{"formula": "Cu replacing Ni at the Σ9 (221) symmetric tilt boundary about [1-10] in CsCl-type NiAl", "case": "substituting for Ni 1.3 Å from the boundary plane, one solute atom per 0.74 nm²", "xc": "r²SCAN", "remark": "not checked against measurements", "energy change on moving the solute from a substitutional site in bulk NiAl to the segregation site [eV]": -0.32}